Calculated properties

According to r²SCAN, Rh2RuZr5 (space group Pbam) has a maximum ρλ over the transport axes of 26.4 ×10⁻¹⁶ Ω m².
According to r²SCAN, Al4Zn5 (space group I4/mmm) has a width of the photon-energy range with hyperbolic dispersion of 0.00 eV and an average interband ε₂ between 800 and 2500 nm of 19.
At the r²SCAN+U+rVV10 level, Br5CoCuK (space group C2/c) shows a n(Br 4p) per atom summed over filled states of 5.5 and an occupied Br 4p band centre relative to the VBM of -1.87 eV.
According to r²SCAN, Ca3GaN3 (space group R3m) has a first-neighbor distance r(Ga–N) of 1.89 Å and a first-neighbor distance r(Ca–N) of 2.31 Å.
At the r²SCAN+rVV10 level, KPS4Sr (space group Pnma) shows an electric field gradient Vzz at K of 1.83 ×10²¹ V/m², a ηQ(K) of 0.25, a magnitude of the K quadrupole coupling constant of 2.67 MHz, a position of the highest-frequency peak in the potassium NQR spectrum of 1.35 MHz, an electric field gradient Vzz at Sr of -3.47 ×10²¹ V/m² and a ηQ(Sr) of 0.58.
At the r²SCAN level, Al3CuY (space group Pnma) shows an average interband ε₂ between 800 and 2500 nm of 38.
At the r²SCAN shifted to the HSE06 gap level, Ba2BrEuO3 (space group P4/nmm) shows a long-wavelength index of refraction of 1.83, an electronic part of the relative permittivity (εel) of 3.36, a real refractive index (589 nm) of 1.86, a Δn (long-wavelength limit) of 0.016, a birefringence at 589 nm of 0.028 and an Abbe number Vd of 37.
At the r²SCAN+U level, MoNa2O6U (space group P21/c) shows a magnitude of the Mo quadrupole coupling constant of 3.47 MHz and a position of the highest-frequency peak in the molybdenum NQR spectrum of 1.03 MHz.